DFT results

fcc zirconium, (110)-oriented surface, slab thickness = 11.0 Å | r2SCAN | density of electronic states g(E) within roughly 0.2 eV on either side of the Fermi level: 1.404 states/eV per atom
SrRhAs [P213, no. 198], (001)-oriented surface, slab thickness = 9.7 Å | HSE06 | density of electronic states g(E) within roughly 0.2 eV on either side of the Fermi level: 0.272 states/eV per atom
Ba3LaO4 [C2/m, no. 12], (010)-oriented surface, slab thickness = 5.7 Å | BEEF-vdW | density of electronic states g(E) within roughly 0.2 eV on either side of the Fermi level: 0.326 states/eV per atom
IrNi4 [I4/m, no. 87], (100)-oriented surface, slab thickness = 8.4 Å | HSE06 | density of electronic states g(E) within roughly 0.2 eV on either side of the Fermi level: 0.247 states/eV per atom | spin polarization near E_F: -3.82 % | max. atomic spin moment m_s: 1.112 μB